## clean W(110) vs. amorphous SiO2 with 4.1 OH/nm², initial uptake of trichloro(cyclopentadienyl)hafnium after the inhibitor acetylacetone (enol) (100 Pa; a layer with a one-molecule gap in each cell wherever it stays), precursor partial pressure 10 Pa
transition-state theory on optB88-vdW//r2SCAN+rVV10 (no better than guessing on published processes) results
remark: r2SCAN+rVV10 missed its lab check on sticking probabilities; first steps on ideal surfaces, not a film's selectivity; one patch of a glass that a learned potential made; the limits are for a further step that takes 1 s or no time; the slab has a lower form; this approach missed its lab check on selectivity; uptake on SiO2 may be too low; uptake on W(110) may be too high
lower limit of log10 of the uptake-rate ratio W(110)/SiO2 at 350 °C: -1.7
upper bound for the uptake rate on W(110) relative to that on SiO2, as log10, at 350 °C: 1.8